DFT results

1. monoclinic Ni3ZnB2 [C2/m, monoclinic], (001) slab: r²SCAN adsorption energy of the undissociated CO<sub>2</sub> molecule with the r²SCAN meta-GGA -0.65 eV
2. Cu6SnGe [Pmm2], (001) surface: r²SCAN adsorption energy of the undissociated CO<sub>2</sub> molecule with the r²SCAN meta-GGA -0.12 eV
3. TaGa(010) slab [Cmcm]: r²SCAN adsorption energy of the undissociated CO<sub>2</sub> molecule with the r²SCAN meta-GGA -0.14 eV
4. rock-salt SnSe [Fm-3m], (100) surface: r²SCAN adsorption energy of the undissociated CO<sub>2</sub> molecule with the r²SCAN meta-GGA -0.11 eV
5. TlPb<sub>4</sub>Se<sub>5</sub>(001) slab [I4/mmm]: r²SCAN adsorption energy of the undissociated CO<sub>2</sub> molecule with the r²SCAN meta-GGA -0.15 eV
6. Ag<sub>2</sub>Zn<sub>2</sub>Al(20-1) slab [C2/c]: r²SCAN adsorption energy of the undissociated CO<sub>2</sub> molecule with the r²SCAN meta-GGA -0.47 eV
7. fcc Ir(111) slab [Fm-3m]: r²SCAN adsorption energy of the undissociated CO<sub>2</sub> molecule with the r²SCAN meta-GGA -0.10 eV
8. Sn<sub>3</sub>S(010) slab [Pmm2]: r²SCAN adsorption energy of the undissociated CO<sub>2</sub> molecule with the r²SCAN meta-GGA -0.16 eV
9. CaRu<sub>2</sub>As<sub>2</sub>(001) slab [I4/mmm]: r²SCAN adsorption energy of the undissociated CO<sub>2</sub> molecule with the r²SCAN meta-GGA -1.46 eV
10. CeNiCu(20-1) slab [C2/m]: r²SCAN adsorption energy of the undissociated CO<sub>2</sub> molecule with the r²SCAN meta-GGA -2.51 eV
11. C11b WSi<sub>2</sub>(110) slab: r²SCAN adsorption energy of the undissociated CO<sub>2</sub> molecule with the r²SCAN meta-GGA -0.66 eV
12. Ca<sub>2</sub>Ni<sub>21</sub>B<sub>6</sub>(100) slab [Fm-3m]: r²SCAN adsorption energy of the undissociated CO<sub>2</sub> molecule with the r²SCAN meta-GGA -1.90 eV
13. RuTlSn<sub>4</sub>(010) slab [Cmcm]: r²SCAN adsorption energy of the undissociated CO<sub>2</sub> molecule with the r²SCAN meta-GGA -0.12 eV
14. SmGaSb2 [C2221], (131) surface: r²SCAN adsorption energy of the undissociated CO<sub>2</sub> molecule with the r²SCAN meta-GGA -0.93 eV
15. Cu<sub>3</sub>Si(0001) slab [P6<sub>3</sub>/mmc]: r²SCAN adsorption energy of the undissociated CO<sub>2</sub> molecule with the r²SCAN meta-GGA -0.08 eV
16. Y<sub>3</sub>Cu<sub>4</sub>Ge<sub>4</sub>(121) slab [Immm]: r²SCAN adsorption energy of the undissociated CO<sub>2</sub> molecule with the r²SCAN meta-GGA -1.60 eV
17. La2In3Sn3 [Pmmm], (112) surface: r²SCAN adsorption energy of the undissociated CO<sub>2</sub> molecule with the r²SCAN meta-GGA -0.32 eV
18. TiFeNi6 [P4/mmm], (201) surface: r²SCAN adsorption energy of the undissociated CO<sub>2</sub> molecule with the r²SCAN meta-GGA -1.56 eV
19. BeCdSn<sub>2</sub>As<sub>4</sub>(102) slab [I-42m]: r²SCAN adsorption energy of the undissociated CO<sub>2</sub> molecule with the r²SCAN meta-GGA -0.17 eV
20. MnCo<sub>7</sub>(111) slab [Fm-3m]: r²SCAN adsorption energy of the undissociated CO<sub>2</sub> molecule with the r²SCAN meta-GGA -0.71 eV